Calculated properties

ordered Ge₀.₇₅Sn₀.₂₅Se₀.₂₅Te₀.₇₅ (P4/mmm) by DFT (PBEsol) => GH 38.18 GPa, Young's modulus E in the Hill approximation 92.76 GPa, elastic stiffness coefficient c11 102.5 GPa, elastic stiffness coefficient c12 56.94 GPa, elastic stiffness coefficient c13 2.91 GPa, elastic stiffness coefficient c33 157.2 GPa
Co₂MgY₂ (Immm), at 1.5 gigapascals by HSE06 hybrid DFT => minimum optical phonon frequency ω_min at the Γ point (imaginary modes negative) 111.6 cm^-1
GeIn₄S₃ (I4/mmm), uniaxial strain ∥ [100]: -1% by HSE12 => calculated band gap 0.00 eV
anatase (O₂Ti), under uniaxial strain of +1.5% in the [100] direction, other dimensions fixed by Buckingham (force field) => energy relative to the unstrained structure 3.392 meV per atom, uniaxial tensile stress (negative in compression) 6.174 GPa
Ag₂AlLa₂ (Immm) by DFT (PBEsol) => atomic volume 24.6 Å3/atom
Be₃MgSe₄ (P-43m) by DFT-LDA => bulk modulus B0 73 GPa
CdN₂Si (I-42d), -2.4% equibiaxial strain in (001) by SOGGA => minimum optical phonon frequency ω_min at the Γ point (imaginary modes negative) 124.3 cm^-1, relative permittivity εr (electronic contribution, averaged over directions) 5.778, orientationally averaged refractive index in the long-wavelength limit 2.404, extraordinary minus ordinary refractive index -0.066
ordered In₁.₅Al₀.₅Te₃ (Cm) by DFT-LDA => atomic volume 30.6 Å3/atom
InN₄Sc₂Y (I4/mmm), uniaxial strain ∥ [110]: +2% by evGW0@r2SCAN => calculated band gap 1.71 eV
TaMoB2 (Amm2) by r2SCAN meta-GGA => ρ(300 K) 15.1 uOhm cm
PbSSnTe (P2/m) by GAM => atomic volume 32.4 Å3/atom
GaN₃ScY (P3m1), under uniaxial strain of +1.5% in the [1-100] direction, other dimensions fixed by r2SCAN meta-GGA => average nearest-neighbor distance 2.257 Å, shortest bond length from N to its first coordination sphere 2.206 Å, distance from nitrogen to the furthest atom in its first coordination sphere 2.371 Å
TaIr2Ni (P4/mmm) by DFT (PBEsol) => density of electronic states g(E) within roughly 0.2 eV on either side of the Fermi level 0.780 states/eV per atom, Fermi velocity averaged over the Fermi surface 2.979 10⁵ m/s, GH 159.0 GPa, Young's modulus E in the Hill approximation 407.9 GPa, elastic stiffness coefficient c11 471.2 GPa, elastic stiffness coefficient c12 219.0 GPa
AuBaMg₂Si (I4mm) by HSE06 hybrid DFT => enthalpy of formation -0.50 eV atom⁻¹
Mg₂N₃Ta (C2/m) by DFT (PBEsol) => ε(0) 53.6
CeO₄Sn (P4/mmm), -1.5% equibiaxial strain in (001) by HISS => calculated band gap 3.03 eV
Rb2KTlBr4 (P2/m) by MACE-MPA-0 (machine-learned potential) => GH 6.31 GPa, Young's modulus E in the Hill approximation 16.27 GPa, Voigt-Reuss-Hill Poisson ratio ν_VRH 0.290, longitudinal wave speed cL in a polycrystal 2.378 km s⁻¹, polycrystalline transverse sound velocity 1.294 km s⁻¹, ΘD (elastic) 125.2 K
GeLaPRh₂ (I4mm) by DFT (PBEsol) (remark: without LO-TO splitting) => highest phonon wavenumber at q = 0 (without LO–TO splitting) 318 cm^-1
Al₂Ca₃Te₆ (R3) by HISS => calculated minimum direct energy gap 1.736 eV
PtSn2S3Se3 (P3m1) by rVV10 (remark: without LO-TO splitting) => highest phonon wavenumber at q = 0 (without LO–TO splitting) 299 cm^-1
CrCo3 (Pm-3m) by DFT (PBEsol) (remark: without LO-TO splitting) => highest phonon wavenumber at q = 0 (without LO–TO splitting) 270 cm^-1
AsCuSeSi (R3m), cell parameters taken from CuSiAsS by HSE06 hybrid DFT (remark: doubtful) => calculated band gap 0.41 eV
LaPt2Al (R-3m) by vdW-DF2 => enthalpy of formation -1.25 eV atom⁻¹
CuPt₂Ta (I4/mmm) by DFT (PBEsol) => density of electronic states g(E) within roughly 0.2 eV on either side of the Fermi level 0.381 states/eV per atom, Fermi velocity averaged over the Fermi surface 3.275 10⁵ m/s, GH 99.44 GPa, Young's modulus E in the Hill approximation 265.2 GPa, elastic stiffness coefficient c11 331.7 GPa, elastic stiffness coefficient c12 247.1 GPa